Calculated properties

[r²SCAN] HfRb₂Br₄I₂ in C2/m, #12, uniaxial strain ∥ [010]: +2.4%, transverse dimensions constant: energy relative to the unstrained cell = 1.228 meV/atom, uniaxial stress, positive in tension = 0.403 GPa
[GGA-PBEsol] hexagonal lanthanum oxide in P3̄m1, #164, uniaxial strain ∥ [112̄0]: +3%, transverse dimensions constant: energy relative to the unstrained cell = 9.107 meV/atom, uniaxial stress, positive in tension = 5.910 GPa